Relaxed structures from a DFT study of one Sc atom on free-standing monolayer 1H-WS2 with a vacancy of one W and three of its S neighbours (cut from the upper face)

They can include metastable forms and reference structures, such as a clean host or a free molecule. Learned potentials proposed many of the starting structures, and made any amorphous part.

A slab (S51ScW26, net moment 1 μB), relaxed in r2SCAN+rVV10:
78
Lattice="14.2655 8.2362 0 -14.2655 8.2362 0 0 0 17" pbc="T T F"
Sc -1.426 0.892 6.264
S -1.569 15.378 7.339
S 9.422 7.288 7.421
S 11.023 10.101 7.406
S -1.588 4.637 7.454
S 1.648 4.603 7.516
S -11.052 10.027 7.539
S -3.183 12.722 7.476
S -6.383 12.769 7.531
S 0.056 12.817 7.532
S -7.952 4.595 7.629
S -4.781 4.594 7.579
S 4.757 4.571 7.576
S -9.56 7.314 7.604
S -6.356 7.308 7.605
S -3.179 7.325 7.578
S 3.187 7.342 7.586
S 6.32 7.331 7.568
S 0.017 7.356 7.557
S -7.925 10.043 7.585
S -4.763 10.032 7.576
S -1.57 10.061 7.569
S 1.605 10.078 7.586
S 4.755 10.091 7.604
S 7.893 10.088 7.569
S 3.153 12.862 7.601
S 0.168 1.702 7.704
W -1.506 2.794 8.914
W 11.089 8.1 8.863
W -4.758 13.711 9.023
W -1.644 13.711 8.981
W 1.651 2.799 9.054
W -3.145 5.472 9.113
W 0.013 5.485 9.068
W 3.177 5.503 9.139
W 6.344 5.491 9.121
W -1.58 8.236 9.13
W 1.595 8.248 9.144
W 7.949 8.23 9.091
W -9.505 10.978 9.138
W -6.339 10.968 9.132
W -3.173 10.972 9.116
W 0.005 10.996 9.125
W 9.531 10.964 9.087
W -9.552 5.516 9.181
W -6.339 5.487 9.172
W -7.938 8.23 9.159
W -4.758 8.223 9.156
W -11.13 8.272 9.158
W 4.764 8.25 9.156
W 3.167 11.003 9.159
W 6.343 10.986 9.169
W 1.555 13.766 9.152
S -13.172 7.608 9.979
S 11.332 9.892 10.454
S -1.516 4.474 10.612
S 9.643 7.296 10.574
S -3.168 12.883 10.62
S -0.105 12.923 10.637
S 3.093 1.856 10.698
S -4.707 4.521 10.688
S -7.938 4.583 10.736
S 1.549 4.559 10.669
S 4.768 4.578 10.699
S -6.344 7.317 10.732
S -3.15 7.289 10.696
S 0.003 7.293 10.673
S 3.175 7.324 10.713
S 6.386 7.324 10.686
S -9.583 7.377 10.726
S 7.993 10.046 10.683
S -7.925 10.072 10.708
S -4.745 10.073 10.703
S -1.579 10.076 10.691
S 1.571 10.084 10.709
S 4.756 10.078 10.73
S -6.306 12.828 10.653
S 3.08 12.853 10.725

A slab (S51ScW26, net moment 1 μB), relaxed in r2SCAN+rVV10:
78
Lattice="14.2655 8.2362 0 -14.2655 8.2362 0 0 0 17" pbc="T T F"
S -3.157 1.822 6.833
S -1.591 4.636 6.844
S 9.455 7.296 6.844
S 1.613 4.577 6.909
S -3.183 7.337 6.947
S 6.32 7.324 6.947
S 0.008 7.361 6.934
S -6.371 12.785 6.934
S -3.157 12.787 6.909
S 0.064 1.714 7.027
S -7.941 4.584 7.025
S -4.766 4.553 6.972
S 4.736 4.552 6.956
S -9.572 7.292 7.022
S -6.359 7.301 6.99
S 3.174 7.334 6.959
S -11.133 9.96 6.994
S -7.954 10.042 6.974
S -4.765 10.057 6.959
S -1.574 10.094 6.956
S 1.591 10.103 6.974
S 4.763 10.092 6.99
S 7.939 10.086 6.972
S 0.073 12.897 6.994
S 3.164 12.879 7.022
S -1.453 15.559 7.028
W -1.534 2.805 8.341
W 11.069 8.163 8.342
W -4.679 2.701 8.504
W 4.727 2.734 8.532
W 1.546 2.79 8.466
W -3.157 5.487 8.492
W 0.001 5.492 8.458
W 3.161 5.489 8.517
W 6.327 5.486 8.504
W -4.758 8.234 8.529
W -1.587 8.25 8.504
W 4.755 8.239 8.529
W 7.935 8.226 8.492
W 1.587 8.253 8.518
W -6.354 10.971 8.518
W -3.174 10.99 8.517
W -0.005 11.011 8.532
W -4.755 13.725 8.458
W -1.642 13.736 8.466
W -9.525 5.499 8.604
W -6.326 5.475 8.561
W -11.092 8.192 8.63
W -7.94 8.225 8.554
W 3.172 11 8.554
W 6.361 10.976 8.561
W 1.624 13.746 8.63
Sc -0.432 0.25 9.09
S -2.879 1.662 9.981
S -1.541 4.527 10.005
S 9.574 7.307 10.005
S -12.774 7.375 10.044
S 3.07 1.864 10.09
S -4.694 4.527 10.08
S -7.901 4.561 10.139
S 1.529 4.569 10.056
S 4.747 4.575 10.081
S 7.932 4.586 10.05
S -6.327 7.318 10.11
S -3.156 7.308 10.071
S -0.006 7.31 10.05
S 3.161 7.319 10.084
S 6.358 7.314 10.071
S 7.998 10.038 10.08
S -7.942 10.078 10.094
S -4.758 10.075 10.084
S -1.589 10.074 10.081
S 1.567 10.075 10.094
S 4.764 10.056 10.11
S -3.192 12.863 10.056
S -0.08 12.881 10.09
S -9.505 7.351 10.167
S 3.146 12.792 10.167

A slab (S51ScW26, net moment 1 μB), relaxed in r2SCAN+rVV10:
78
Lattice="14.2655 8.2362 0 -14.2655 8.2362 0 0 0 17" pbc="T T F"
S -3.179 1.835 6.88
S -0.001 1.845 6.866
S 3.177 1.835 6.881
S -1.61 4.642 6.897
S 1.608 4.641 6.897
S -12.669 7.314 6.869
S -9.443 7.31 6.898
S 9.441 7.309 6.897
S 12.667 7.314 6.869
S -3.215 12.759 6.899
S -0.001 12.804 6.884
S 3.213 12.759 6.899
S -7.886 4.553 6.99
S -4.75 4.564 7.001
S 4.747 4.563 7.001
S 7.884 4.552 6.99
S -6.322 7.314 7.011
S -3.174 7.342 7.011
S 3.172 7.342 7.011
S 6.32 7.314 7.011
S -0.001 7.369 6.99
S -7.94 10.067 7.002
S -4.772 10.054 7.012
S -1.578 10.08 7.003
S 1.576 10.08 7.003
S 4.769 10.054 7.011
S 7.938 10.067 7.001
W -1.536 2.789 8.366
W 1.534 2.79 8.367
W -11.083 8.171 8.368
W 11.081 8.172 8.367
W -1.649 13.749 8.37
W 1.647 13.749 8.37
W -4.702 2.715 8.534
W 4.7 2.715 8.535
W -9.515 5.493 8.496
W -3.157 5.487 8.549
W -0.001 5.487 8.494
W 3.155 5.486 8.549
W 9.513 5.493 8.496
W -7.937 8.226 8.55
W 7.935 8.226 8.549
W -0.001 11.044 8.538
Sc -0.001 0.002 8.563
W -6.324 5.48 8.568
W 6.322 5.48 8.568
W -4.756 8.237 8.584
W 4.754 8.236 8.583
W -1.585 8.256 8.569
W 1.583 8.256 8.569
W -6.359 10.973 8.569
W -3.175 10.997 8.551
W 3.172 10.997 8.55
W 6.357 10.973 8.568
S -2.929 1.691 9.989
S 2.927 1.691 9.989
S -1.533 4.502 10.045
S 1.531 4.502 10.046
S -9.601 7.313 10.047
S 9.599 7.313 10.047
S -3.134 12.895 10.048
S 3.132 12.895 10.048
S -0.001 13.091 9.992
S -4.718 4.536 10.116
S 4.716 4.536 10.116
S -7.944 4.586 10.105
S 7.942 4.587 10.105
S -6.357 7.314 10.133
S -3.157 7.31 10.133
S -0.001 7.3 10.105
S 3.155 7.31 10.133
S 6.355 7.314 10.133
S -7.98 10.054 10.117
S -4.755 10.084 10.134
S -1.571 10.119 10.118
S 1.569 10.119 10.118
S 4.753 10.084 10.133
S 7.978 10.053 10.116

A slab (S51ScW26, net moment 1 μB), relaxed in r2SCAN+rVV10:
78
Lattice="14.2655 8.2362 0 -14.2655 8.2362 0 0 0 17" pbc="T T F"
S 0.011 1.949 6.82
S -1.683 15.487 6.818
S -3.216 1.856 6.861
S -1.634 4.629 6.89
S 1.625 4.626 6.892
S 9.441 7.336 6.89
S -11.111 9.963 6.936
S -3.193 12.752 6.893
S 0.081 12.876 6.937
S -4.782 4.577 7.008
S 4.747 4.56 6.968
S 7.894 4.558 6.954
S -9.54 7.279 7.033
S -6.359 7.304 7.03
S -3.192 7.332 6.988
S 3.179 7.347 6.986
S 6.32 7.334 6.988
S -0.001 7.357 6.954
S -7.938 10.039 6.99
S -4.773 10.046 6.986
S -1.576 10.081 6.968
S 1.602 10.091 6.991
S 4.761 10.091 7.03
S 7.91 10.089 7.007
S 3.192 12.858 7.033
S -7.939 4.583 7.063
Sc -13.755 7.94 7.433
W -1.575 2.763 8.352
W 1.558 2.79 8.382
W 11.086 8.218 8.352
W -1.637 13.728 8.383
W -4.723 2.727 8.535
W -3.165 5.488 8.537
W -0.002 5.484 8.47
W 3.161 5.492 8.525
W 6.329 5.488 8.53
W 9.516 5.496 8.47
W -1.589 8.247 8.53
W 1.58 8.249 8.541
W 7.93 8.232 8.537
W -9.541 10.96 8.524
W -6.354 10.979 8.541
W -3.176 10.989 8.525
W 0.002 11.018 8.524
W -9.53 5.502 8.63
W -6.336 5.485 8.604
W -11.107 8.191 8.589
W -7.944 8.231 8.584
W -4.761 8.236 8.569
W 4.753 8.241 8.569
W 3.165 11 8.584
W 6.347 10.981 8.604
W 1.617 13.759 8.588
S -12.986 7.497 9.844
S -2.978 1.719 9.983
S -1.534 4.488 10.02
S 1.531 4.524 10.032
S 9.612 7.32 10.02
S -3.152 12.884 10.032
S 3.035 1.852 10.053
S -4.71 4.542 10.125
S 4.738 4.558 10.087
S 7.944 4.597 10.072
S -3.152 7.314 10.111
S -0.009 7.294 10.072
S 3.151 7.309 10.109
S 6.355 7.308 10.111
S 7.977 10.044 10.125
S -7.956 10.086 10.11
S -4.755 10.089 10.109
S -1.579 10.09 10.087
S 1.553 10.083 10.111
S -0.086 12.917 10.053
S -7.917 4.57 10.178
S -6.339 7.33 10.152
S -9.549 7.356 10.182
S 4.748 10.06 10.152
S 3.12 12.827 10.182
